First-principles data

| formula | symmetry | system | functional | remark | result |
|---|---|---|---|---|---|
| NbTe4 (niobium tetratelluride) | P4/ncc | neutral V_Te center, Wyckoff site 16g, x = 0.03, y = 0.15, z = 0.67, tellurium-rich environment | r2SCAN+rVV10 | - | formation energy of the unrelaxed defect 1.46 eV; Δμ_tot 0.0 μB |
| Sn3WO6 | C2/c | neutral V_O center, Wyckoff position 8f (0.21, 0.14, 0.06), in the O-rich limit | r2SCAN+rVV10 | - | formation energy of the unrelaxed defect 4.59 eV; Δμ_tot 0.0 μB |
| CaIrO3 (calcium iridate) | Cmcm | neutral V_O center, Wyckoff position 8f (0, 0.37, 0.55), in the O-rich limit | r²SCAN | - | formation energy of the unrelaxed defect 4.01 eV; Δμ_tot 0.4 μB |
| BaCuF6 | R-3m | neutral V_Cu center, μ_Cu at the Cu-rich limit | r²SCAN | Another defect let the crystal relax to a form that is 7 meV per atom lower, so the crystal may be unstable, though in a metal so small a gain may come from the sampling of k-points | formation energy of the unrelaxed defect 10.45 eV; Δμ_tot 6.4 μB |
| stannite copper zinc germanium selenide | - | neutral V_Cu center, μ_Cu at the Cu-rich limit | r²SCAN | - | formation energy of the unrelaxed defect 0.38 eV |
| SmScHgTl | F-43m | neutral V_Hg center, μ_Hg at the Hg-rich limit | r²SCAN | - | formation energy of the unrelaxed defect 1.46 eV; change in total magnetic moment excluding 4f moments 0.1 μB |
| NiAl3 (nickel trialuminide) | Pnma | neutral V_Al center, Al-rich growth conditions, 4c site at fractional coordinates (0.49, 0.25, 0.92) | r²SCAN | - | formation energy of the unrelaxed defect 1.88 eV; Δμ_tot 0.0 μB |
| ScPt2In | Fm-3m | neutral V_Pt center, μ_Pt at the Pt-rich limit | r²SCAN | - | formation energy of the unrelaxed defect 1.00 eV; Δμ_tot 0.0 μB |
| β′-molybdenum trioxide | - | neutral V_O center, in the oxygen-rich limit, 4e position at fractional coordinates 0.02, 0.24, 0.73 | r²SCAN | - | formation energy of the unrelaxed defect 5.24 eV; Δμ_tot 0.0 μB |
| In2TiO5 | Pnma | neutral In vacancy, site 4c at 0.1 0.25 0.08, In-rich | r²SCAN | - | formation energy of the unrelaxed defect 10.59 eV; Δμ_tot 1 μB |
| LaPdGa | Pnma | neutral Pd vacancy, Pd-rich | r²SCAN | - | formation energy of the unrelaxed defect 2.31 eV; Δμ_tot 0.0 μB |
| TiV2Ru | Immm | neutral v_Ru center, μ_Ru at the Ru-rich limit | r²SCAN | - | formation energy of the unrelaxed defect 4.06 eV; Δμ_tot 0.0 μB |